[LAK on r2SCAN geometries] Be-substituted GaAlAs2 (P-4m2, 3.12% of Ga atoms replaced, dopant density 3.4×10²⁰ cm⁻³), ordered alloy, periodically repeated neutral dopants, lattice constants fixed at the undoped r2SCAN values, no SOC (remark: not checked against measurements): undoped-host Γ-valley offset E_Γ − E_c = 0.144 eV, shift of the Γ-point conduction band valley relative to E_C after doping = -0.005 eV, energy of the conduction valley at 0.94 of the way from Γ to M relative to the band edge in the undoped host = 0.248 eV, shift on doping of the conduction valley located 0.94 of the way from Γ to M relative to the conduction band minimum = -0.005 eV